DFT results

freestanding ZrO₂ membrane with (101) faces and 8 cation layers, derived from the polar oIII polymorph (Pca2_1), polar axis along c, under -1.5% biaxial strain, 1 OH⁻ adsorbed on the positive surface and 1 H⁺ on the negative surface per 36 Å² cell by HSE06 on r2SCAN+rVV10 geometries (remark: not checked against measurements; the bare film is only metastable) => formation energy per pair of surface charges from the clean film and H₂O (negative when energetically favoured) -3.141 eV
freestanding HfO₂ membrane with (101) faces and 5 cation layers, derived from the tetragonal P42/nmc polymorph, 4 O replaced with 4 NH per face per 45 Å² surface unit cell, indices based on a 3.6 × 3.6 × 5.2 Å unit cell by r2SCAN+rVV10 (remark: not checked against measurements; the bare film is only metastable; it may have no barrier to the lower form; only metastable) => substitution energy relative to the clean slab, per O replaced by NH, with NH₃ as reactant and H₂O as by-product (negative if exothermic) 1.108 eV
freestanding Hf₀.₅Zr₀.₅O₂ membrane with (110) faces and 6 cation layers, derived from the tetragonal P42/nmc polymorph, alternating Hf/Zr planes, 2 F substituting for each of 2 O per 26 Å² per side, indexed to a 3.6 × 3.6 × 5.2 Å cell by PBEsol on r2SCAN+rVV10 geometries (remark: not checked against measurements; the bare film is only metastable; it may have no barrier to the lower form; only metastable) => substitution energy per O replaced with 2 F, relative to the clean slab, with HF as reactant and H₂O as by-product (negative if exothermic) -2.550 eV